Crystal & Symmetry & Case & Functional & Remark & Electron effective mass [m₀] \\
\hline
Sc$_{2}$Se$_{3}$ & R$\bar{3}$m & - & TASK & - & 0.74 \\
CoVO$_{4}$ & C2/m & - & DFT-PBEsol & doubtful & 0.98 \\
Cs$_{8}$AgAu$_{3}$Bi$_{4}$ & C2/m & - & DFT-PBEsol & - & 0.21 \\
MgBi$_{2}$Te$_{4}$ & R$\bar{3}$m & 2D sheet, 2 layers & GAM & - & 0.10 \\
chalcopyrite CdSiAs$_{2}$ & I$\bar{4}$2d & - & vdW-DF-cx & - & 0.05 \\
Mg$_{2}$NiBr$_{6}$ & C2/m & - & r2SCAN+rVV10 & doubtful & 1.84 \\
ZrPt2S2Se4 & Cm & sheet, 4 layers & optB88-vdW & - & 0.47 \\
ordered Hg$_{0.2}$Zn$_{0.8}$S$_{0.2}$Te$_{0.5}$Se$_{0.3}$ & C2 & - & DFT-r2SCAN & - & 0.10 \\
ordered Zn$_{0.5}$Cd$_{0.5}$S$_{0.25}$Se$_{0.5}$Te$_{0.25}$ & Amm2 & - & TASK & - & 0.18 \\
Ca2MgAsSb & Cmc21 & - & r2SCAN+D3(BJ) & - & 0.33 \\
K$_{2}$Cd$_{2}$STe$_{2}$ & C2/m & - & OFR2 & - & 0.21 \\
ordered In$_{0.5}$Ga$_{0.5}$Se & P3m1 & 2D sheet, 3 layers & rev-vdW-DF2 & - & 0.13 \\